First-principles data

- ScBiO3 (C2/m): DD-RSH-CAM calculated band gap Eg 3.96 eV
- SnAg4Sc5 (P4/mmm, no. 123): r2SCAN formation energy -0.35 eV atom⁻¹
- Zr2SiC (P63/mmc, no. 194), lattice parameters set to Nb2SiC values: PBEsol density of states within about 0.2 eV of the Fermi energy 0.343 states/eV per atom
- IrMnLiO6 (P-31m, no. 162): vdW-DF2 (remark: doubtful: the average over energy may be far from the value at the Fermi level itself, and can even change the other way) density of states within about 0.4 eV of the Fermi energy 0.609 states/eV per atom
- TiPd2O6 (P-31m): r2SCAN0 calculated direct band gap 3.459 eV
- Sn5Au6 (C2/c, no. 15), -0.75% biaxial strain parallel to (001): r2SCAN volume 22.6 Å³ per atom
- C6H14O5 (C2, no. 5), under 3 GPa pressure: HSE06+D3 CBM effective mass 2.94 m0
- Pt3Sr4P (Pmm2, no. 25): r2SCAN calculated band gap Eg 0.00 eV
- ordered K2PtTe1.5Se0.5 (Cm, no. 8), +1.6% biaxial strain parallel to (100): r2SCAN first-shell Pt bond distance (max.) 2.670 Å, εzz (z normal to the (100) plane) -1.185 %
- Mo6Pt7 (R-3m): PET-OMat-S (machine-learned potential) lowest optical-branch frequency at the BZ center (negative for an imaginary mode) -54.01 cm^-1
- Bi2Sc2Sb2Te9 (Cm, no. 8), under 4 GPa pressure: rev-vdW-DF2 volume 29.8 Å³ per atom
- BiCuSr (P-6m2, no. 187): HSE06 formation energy -0.64 eV atom⁻¹
- Nb2ZrCaO8 (I-4m2, no. 119): r2SCAN volume 13.9 Å³ per atom
- Re5Ta4Ti (P4/mmm, no. 123): vdW-DF2 density of states within about 0.2 eV of the Fermi energy 0.486 states/eV per atom
- C6H14Cl4CoN2 (P21/c, no. 14): B1WC magnetic moment per atom 0.11 μB per atom
- Pb2RbF5 (I4/mmm, no. 139): vdW-DF3-opt2 calculated direct band gap 3.804 eV
- Mo2PbCaO8 (I-4, no. 82): HSE06 a-axis lattice constant 5.365 Å, unit-cell parameter c 11.82 Å, density ρ 5.534 g/cm3, mean nearest-neighbor separation 1.896 Å
- AgCoBa2N (P4/mmm, no. 123): PBEsol lowest optical-branch frequency at the BZ center (negative for an imaginary mode) 35.27 cm^-1
- MnSr3N3 (P63/m, no. 176), +0.5% biaxial strain parallel to (0001): HSE06 magnetic moment per atom 0.29 μB per atom
- PdIrLaSb2 (P4/nmm, no. 129), lattice parameters set to LaCoPdSb2 values: r2SCAN mean nearest-neighbor separation 2.730 Å, average Ir-site bond length (5 nearest neighbors) 2.563 Å
- Ga3Tl3Se4Te2 (Cm, no. 8): PET-MAD-S 1.6+D3(BJ) (machine-learned potential) (remark: without LO-TO splitting) highest phonon wavenumber at q = 0 (without LO–TO splitting) 292 cm^-1
- MoHfSnS6 (P3m1, no. 156): HSEsol+SOC density of states within about 0.2 eV of the Fermi energy 0.160 states/eV per atom
- BiSn4In4Sb3 (Cm, no. 8): r2SCAN density of states within about 0.4 eV of the Fermi energy 0.384 states/eV per atom, ΔE relative to the P3m1 configuration 0.065 meV per atom
- Al2SrP2 (P63/mmc, no. 194): PET-OMAD-S+D3(BJ) (machine-learned potential) lowest optical-branch frequency at the BZ center (negative for an imaginary mode) 55.37 cm^-1